Computed values

formula & case & functional & remark & Hf-177 isotropic HFCC [MHz] & ¹⁷⁷Hf anisotropic hyperfine parameter b (A∥ = a + 2b) [MHz] \\
\hline
monoclinic hafnium oxide & complex of a N-for-O substitution and a N-for-O substitution, charge +2, spin 1, on the O site with 3 Hf at a mean 2.08 Å and the O site with 3 Hf at a mean 2.08 Å, about C1 symmetry, nucleus: Hf with 5 O at 2.01 to 2.16 Å and 2 N at 2.22 to 2.35 Å, 2.22 Å from the atom with the most spin & DD-PBE0 on HSE06 geometries & the isotropic part lacks core polarization & -15.0 & 4.80 \\